Calculated properties

SiHCl3 adsorbed on α-quartz SiO2(0001) with 9.7 geminal silanols per nm², coverage 0.70 per nm², intact; r²SCAN+rVV10; deformation energy of the surface 0.01 eV; adsorbate preparation energy 0.00 eV; E_int between the deformed adsorbate and surface -0.38 eV; E_ads,nl (nonlocal dispersion part of the adsorption energy) -0.26 eV; zero-point energy change upon adsorption (ΔZPE) 0.01 eV; maximum adsorbate vibrational wavenumber (harmonic approximation) 2302 cm^-1